When Li2GaBS4 (space group I-4, tetragonal) is calculated with PBEsol, the low-frequency dielectric constant is 8.0.